Computed values

transition-state theory on HSE06-D3(BJ)//r2SCAN+rVV10 predicts that the reaction O-H* + Si2Cl6 → O-Si(SiCl3)Cl2* + HCl on amorphous SiO2 with 4.1 OH per nm² (1.45 nm² cell, gas at 10 Pa) (remark: not checked against measurements; one patch of a glass that a learned potential made; the slab has a lower form) has an Ea,des of the gaseous product at 250 °C (Arrhenius) of 0.32 eV and a log10 k in s⁻¹ for the product desorption step at 250 °C of 12.0.